{"compound": "EuMo(PO4)2", "space_group": "P-1", "system": "151Eu Mössbauer spectrum", "method": "r²SCAN", "isomer shift against EuF3 (Eu) [mm/s]": -7.0}
{"compound": "CaEu2Ag3Pb3", "space_group": "P-6m2", "system": "151Eu Mössbauer spectrum", "method": "r²SCAN", "isomer shift against EuF3 (Eu) [mm/s]": -9.8, "quadrupole coupling (Eu) [mm/s]": 1.42, "field gradient Vzz (Eu) [×10²¹ V/m²]": 1.13, "field gradient's asymmetry (Eu)": 0.01}